Simulation summary

Task: estimate the DFT (r2SCAN) result for Ti4Fe3Cu [P4/mmm].
Answer: energy of formation -0.18 eV/atom

Task: estimate the DFT (r2SCAN) result for monoclinic Ba2Mg2Zn3 [#12].
Answer: energy of formation -0.11 eV/atom

Q: What does DFT (r2SCAN) give for tetragonal CaPd5P [#123]?
A: The energy of formation is -0.62 eV/atom.

Task: estimate the DFT (r2SCAN) result for orthorhombic Sc3Co [#62].
Answer: energy of formation -0.12 eV/atom

Q: What does r²SCAN+rVV10 give for orthorhombic Ag2SbTe2Se [#36]?
A: The energy of formation is -0.03 eV/atom.

Task: estimate the DFT (r2SCAN) result for rhombohedral Hf2BSe [#166].
Answer: energy of formation -1.13 eV/atom

Q: What does r²SCAN+rVV10 give for monoclinic antimony thiophosphate [#11]?
A: The energy of formation is -0.24 eV/atom.

Task: estimate the r²SCAN+rVV10 result for ZrGeF6 [Cmme].
Answer: energy of formation -3.35 eV/atom

Q: What does r²SCAN+U+rVV10 give for monoclinic K4Ti4OBr12 [#12]?
A: The energy of formation is -1.80 eV/atom.

Task: estimate the DFT (r2SCAN) result for monoclinic Ti4W2In3C3 [#15].
Answer: energy of formation -0.55 eV/atom

Q: What does DFT (r2SCAN) give for hexagonal YPd2Ga [#194]?
A: The energy of formation is -0.92 eV/atom.

Task: estimate the DFT (r2SCAN) result for tetragonal Sc2CuGa [#123].
Answer: energy of formation -0.48 eV/atom

Task: estimate the r²SCAN+rVV10 result for rhombohedral TaHPo2 [#160].
Answer: energy of formation -0.23 eV/atom

Q: What does DFT (r2SCAN) give for SrYMgIn [F-43m]?
A: The energy of formation is -0.31 eV/atom.

Q: What does r²SCAN+rVV10 give for monoclinic C17H12BrCl4NO2 [#4]?
A: The energy of formation is -0.12 eV/atom.

Q: What does DFT (r2SCAN) give for orthorhombic Tl2CuCl3F [#65]?
A: The energy of formation is -1.23 eV/atom.